Calculated properties

HSE run on LaFeGe₃ (lanthanum iron germanide) (space group I4mm, #107) (remark: doubtful: it includes the strain energy of another functional's geometry) finished: formation energy = -0.27 eV/atom